First-principles data

When (2,4-dimethylpentadienyl)(ethylcyclopentadienyl)ruthenium adsorbed on a full inhibitor layer of butylphosphonic acid (bound by BuPO3H2 + OH* → PC4H10O3* + H2O; 0.7 per nm²) on model SiOCH: methylated a-SiO2, 2.8 Si-CH3 nm⁻², 1.4 OH nm⁻² (supercell area 1.45 nm², p_gas = 10 Pa) is calculated with transition-state theory on HSE06-D3(BJ)//r2SCAN+rVV10 (remark: not checked against measurements; one patch of a glass that a learned potential made; the slab may have a lower form; with estimated vibrations), the log10 θeq of the intact molecule at 250 °C, neglecting reactions is -6.5.